First-principles data

Q: What does r2SCAN meta-GGA give for NbMn2Co4Si (P4/mmm)?
A: The volume is 12.1 Å³ per atom.

Task: estimate the r2SCAN meta-GGA result for CuMgSm (P-62m).
Answer: volume 22.1 Å³ per atom

Q: What does DFT (PBE) give for Ga<sub>9</sub>Ni<sub>7</sub> (P-31m)?
A: The volume is 13.5 Å³ per atom.

Task: estimate the DFT (PBE) result for As<sub>6</sub>Rh<sub>3</sub>Ru<sub>4</sub>Zr<sub>4</sub> (I4/mmm).
Answer: volume 16.2 Å³ per atom

Q: What does r2SCAN meta-GGA give for CoLuSn (Pnma)?
A: The volume is 19.8 Å³ per atom.

Q: What does r²SCAN+U give for MoO<sub>6</sub>Ra<sub>2</sub>Ta (Fm-3m)?
A: The volume is 14.4 Å³ per atom.

Q: What does r2SCAN meta-GGA give for Cs2GaH4I (I-42m)?
A: The volume is 27.1 Å³ per atom.

Q: What does r2SCAN meta-GGA give for Fe<sub>3</sub>N<sub>4</sub>Rh (I-42m)?
A: The volume is 9.8 Å³ per atom.

Q: What does r²SCAN+D4 give for hexagonal H<sub>3</sub>LaO<sub>3</sub> (P6<sub>3</sub>/m)?
A: The volume is 10.1 Å³ per atom.

Task: estimate the r2SCAN meta-GGA result for BaMg<sub>2</sub>O<sub>3</sub> (I4/mmm).
Answer: volume 13.3 Å³ per atom

Q: What does r²SCAN+U give for Lu2MnTcO6 (P21/c)?
A: The volume is 11.6 Å³ per atom.

Task: estimate the r²SCAN0 result for Cl<sub>3</sub>LiMg (C2/m).
Answer: volume 20.3 Å³ per atom